Mn2GeO6 (P42/mnm) | DFT (r2SCAN) | formation energy: -1.9 eV atom⁻¹
Bi₂Tl₃Cs₃ (Cmcm, No. 63) | DFT (PBE) | formation energy: -0.3 eV atom⁻¹